{"formula": "ZnAg4Ca5 (101) surface", "sg": "P4/mmm, no. 123", "case": "3.6 Å thick layer", "xc": "BEEF-vdW", "work function Φ [eV]": 3.23}